Calculated properties

According to r2SCAN+rVV10, the etch step *GaBr + Br2(g) → *GaBr-Br + Br (on 1 As), where Br is shared with Ga (Br2 splitting its Br-Br bond; once the site has reacted with 1 Br2) on clean GaAs(110) surface (1.35 nm² supercell) (remark: the molecule first splits at other atoms; the saddle covers only a later part of the step) has a Ga-Br distance at the transition state (a bond that the reaction forms) of 3.06 Å and a Br-Br distance at the transition state (a bond that the reaction breaks) of 3.39 Å.